DFT results

| crystal | space group | functional | density of states within about 0.2 eV of the Fermi level [states/eV per atom] | mean Fermi velocity [10⁵ m/s] |
|---|---|---|---|---|
| SrLaInSn | F-43m | HSE06 | 0.510 | 7.048 |